{"compound": "hexagonal ruthenium", "space_group": "P6_3/mmc", "system": "random substitution of ruthenium by magnesium, concentration of 12.0 per 100 host sites", "method": "PBEsol", "shortest Mg–Mg distance [Å]": 2.66, "shortest Mg–Ru distance [Å]": 2.56, "shortest Ru–Ru distance [Å]": 2.50}